First-principles data

GaAl2NP2 (space group P3m1), +1% biaxial strain in the (0001) plane
functional: r2SCANh
calculated energy band gap: 1.06 eV